{"formula": "lone Ta adatom on 1.5% biaxially compressed W(110)", "xc": "r2SCAN+rVV10", "remark": "this method missed its lab check on metal adatoms", "energy of adsorption from the free atom (negative for stable adsorption) [eV]": -7.385}
{"formula": "a single Cr adatom on Ta(110)", "xc": "DFT (PBEsol)", "remark": "the same calculation in r2SCAN+rVV10 missed its lab check on metal adatoms", "energy of adsorption from the free atom (negative for stable adsorption) [eV]": -3.570}